First-principles data

[PET-MAD-S 1.6+D3(BJ) (machine-learned potential)] Rb2Na2Au2SbP (Pm): isotropic shear modulus μ (Hill approximation) = 9.64 GPa, E_VRH = 25.84 GPa, Poisson's ratio νH in the Hill approximation = 0.340, polycrystalline longitudinal elastic wave velocity vl = 2.649 km/s, polycrystalline transverse sound velocity = 1.305 km/s, θD from elastic constants = 143.7 K
[MACE-MPA-0 (machine-learned potential)] Mo4Cu3 (Fmmm): isotropic shear modulus μ (Hill approximation) = 54.21 GPa, E_VRH = 149.4 GPa, Poisson's ratio νH in the Hill approximation = 0.378, polycrystalline longitudinal elastic wave velocity vl = 5.391 km/s, polycrystalline transverse sound velocity = 2.386 km/s, θD from elastic constants = 330.2 K
[PET-MAD-S 1.6 (machine-learned potential)] tetragonal Ta8W (No. 139): isotropic shear modulus μ (Hill approximation) = 40.78 GPa, E_VRH = 111.8 GPa, elastic constant C11 = 179.8 GPa, elastic constant C12 = 126.4 GPa, elastic constant C13 = 125.2 GPa, elastic constant C33 = 182.2 GPa
[PET-OMat-S (machine-learned potential)] tetragonal Cu4NiAl5 (No. 123): isotropic shear modulus μ (Hill approximation) = 27.66 GPa, E_VRH = 77.17 GPa, elastic constant C11 = 144.4 GPa, elastic constant C12 = 121.9 GPa, elastic constant C13 = 121.2 GPa, elastic constant C33 = 119.0 GPa
[Stillinger-Weber (force field)] cubic CdTe: isotropic shear modulus μ (Hill approximation) = 19.92 GPa, E_VRH = 51.72 GPa, elastic constant C11 = 63.38 GPa, elastic constant C12 = 32.25 GPa, elastic constant C44 = 23.50 GPa, Poisson's ratio νH in the Hill approximation = 0.298 [measured: shear modulus 13.9 GPa (polycrystal), Young's modulus 38.4 GPa, C11 56.2 GPa (zinc blende, 77 K), C12 36.5 GPa (zinc blende), C44 19.6 GPa (zincblende, 77 K), Poisson's ratio 0.41 (zincblende)]
[MACE-MPA-0 (machine-learned potential)] Ba2Ni3P3 (Immm): isotropic shear modulus μ (Hill approximation) = 27.38 GPa, E_VRH = 70.80 GPa, Poisson's ratio νH in the Hill approximation = 0.293, polycrystalline longitudinal elastic wave velocity vl = 4.159 km/s, polycrystalline transverse sound velocity = 2.251 km/s, θD from elastic constants = 271.6 K
[rev-vdW-DF2] trigonal Ga2TeSe (No. 156): isotropic shear modulus μ (Hill approximation) = 17.16 GPa, E_VRH = 42.46 GPa, elastic constant C11 = 77.34 GPa, elastic constant C12 = 20.83 GPa, elastic constant C13 = 10.86 GPa
[rev-vdW-DF2] orthorhombic TlOCl (No. 59): isotropic shear modulus μ (Hill approximation) = 15.16 GPa, E_VRH = 38.73 GPa, Poisson's ratio νH in the Hill approximation = 0.277
[PET-OMat-S (machine-learned potential)] trigonal MnCo3Al2 (No. 164): isotropic shear modulus μ (Hill approximation) = 102.3 GPa, E_VRH = 258.3 GPa, elastic constant C11 = 343.0 GPa, elastic constant C12 = 112.5 GPa, elastic constant C13 = 88.04 GPa, elastic constant C33 = 366.0 GPa
[GGA-PBEsol] tetragonal Sc5PtAg4 (No. 123): isotropic shear modulus μ (Hill approximation) = 39.23 GPa, E_VRH = 104.2 GPa, elastic constant C11 = 141.0 GPa, elastic constant C12 = 81.66 GPa, elastic constant C13 = 82.49 GPa, elastic constant C33 = 132.3 GPa
[SevenNet-0 (machine-learned potential)] monoclinic Co6AgCu (No. 12): isotropic shear modulus μ (Hill approximation) = 47.02 GPa, E_VRH = 129.8 GPa, Poisson's ratio νH in the Hill approximation = 0.380, polycrystalline longitudinal elastic wave velocity vl = 5.151 km/s, polycrystalline transverse sound velocity = 2.265 km/s, θD from elastic constants = 333.6 K
[MACE-MPA-0 (machine-learned potential)] rhombohedral SnSi6CGe6 (No. 160): isotropic shear modulus μ (Hill approximation) = 34.39 GPa, E_VRH = 89.35 GPa, elastic constant C11 = 125.3 GPa, elastic constant C12 = 48.63 GPa, elastic constant C13 = 43.77 GPa, elastic constant C33 = 144.0 GPa
[PET-OMat-S (machine-learned potential)] tetragonal EuAg2Ga2 (No. 139): isotropic shear modulus μ (Hill approximation) = 17.16 GPa, E_VRH = 46.77 GPa, elastic constant C11 = 66.12 GPa, elastic constant C12 = 43.36 GPa, elastic constant C13 = 56.22 GPa, elastic constant C33 = 82.93 GPa
[PET-MAD-S 1.6 (machine-learned potential)] trigonal SnGe4Si7 (No. 156): isotropic shear modulus μ (Hill approximation) = 44.81 GPa, E_VRH = 112.2 GPa, elastic constant C11 = 140.3 GPa, elastic constant C12 = 45.88 GPa, elastic constant C13 = 37.69 GPa, elastic constant C33 = 155.2 GPa
[SevenNet-l3i5 (machine-learned potential)] rhombohedral KZnN3O6 (No. 146): isotropic shear modulus μ (Hill approximation) = 11.18 GPa, E_VRH = 29.15 GPa, elastic constant C11 = 40.39 GPa, elastic constant C12 = 14.98 GPa, elastic constant C13 = 17.61 GPa, elastic constant C33 = 42.13 GPa
[r²SCAN] hexagonal Ba3As2P (No. 189): isotropic shear modulus μ (Hill approximation) = 18.76 GPa, E_VRH = 48.20 GPa, elastic constant C11 = 58.93 GPa, elastic constant C12 = 28.39 GPa, elastic constant C13 = 25.03 GPa